With rSCAN, we obtain for CsMgBr3 (P63/mmc) a computed lowest direct band-gap energy E_dir of 4.805 eV.
Calculations on WOF3 (Cmcm) (+0.8% (100) biaxial strain) with r2SCAN+rVV10 yield a volume of 12.5 A^3/atom.
With r2SCAN, we obtain for Sr2ZnTe2F2 (P-4m2) (+3.6% biaxial strain in the (100) plane) an εs of 13.8.
With r2SCAN+D3(BJ), we obtain for CaZn4SeTe4 (Imm2) a hole conductivity effective mass (directional harmonic mean) of 0.658 m_0.
Calculations on Rb4Li2BiSb (Amm2) (under uniaxial strain of -1.5% in the [001] direction) with r2SCAN (remark: without LO-TO splitting) yield a maximum zone-center phonon frequency (no LO-TO splitting) of 434 1/cm.
Calculations on BiSb3SeTe5 (Pm) with r2SCAN+D3(BJ) yield a volume of 32.4 A^3/atom.
With PBEsol, we obtain for Lu3Bi2SbO6 (C2/m) a ΔHf of -2.40 eV atom⁻¹.
Calculations on LaPdSi (P-6m2) with HISS+SOC yield an electronic density of states near the Fermi level (within about 0.2 eV) of 0.519 states/eV per atom, an average band velocity magnitude at EF of 5.413 10⁵ m/s, a Voigt–Reuss–Hill shear modulus of 26.41 GPa, an E_Hill of 72.70 GPa, a second-order elastic constant C11 of 152.0 GPa and a second-order elastic constant C12 of 98.70 GPa.
With r2SCAN, we obtain for IrCo3Al4 (P4/mmm) a volume of 11.8 A^3/atom.
Calculations on Cu2InGaO4 (P2/m) with mBJ (remark: doubtful) yield a hole conductivity effective mass (directional harmonic mean) of 1.397 m_0.
Calculations on PdIn2 (I4/mcm) with vdW-DF-cx (remark: doubtful) yield an electronic density of states near the Fermi level (within about 0.2 eV) of 0.377 states/eV per atom.
Calculations on HfNbCGa (P63mc) (lattice parameters set to HfNbCSn values) with r2SCAN yield a computed energy gap of 0.00 eV.
With AM05, we obtain for In3Ga4SbAs6 (Cm) (remark: doubtful: it includes the strain energy of another functional's geometry) a ΔHf of -0.23 eV atom⁻¹.
Calculations on Y4Al3GaO12 (P-1) with B3LYP yield a computed lowest direct band-gap energy E_dir of 7.456 eV.
Calculations on SnCd3Te4 (I-42m) with r2SCAN yield a hole conductivity effective mass (directional harmonic mean) of 0.627 m_0.
With r2SCAN, we obtain for Cu2ZnO4 (I41/amd) a unit cell dimension a of 5.404 Å, a density of 5.571 g/cc and an avg. NN distance rNN of 1.846 Å.